Task: estimate the RPA@r²SCAN result for tetragonal SiGeC₂ (No. 115).
Answer: ΔH_mix relative to SiC (F4̄3m) and GeC (F4̄3m) 4.965 meV per atom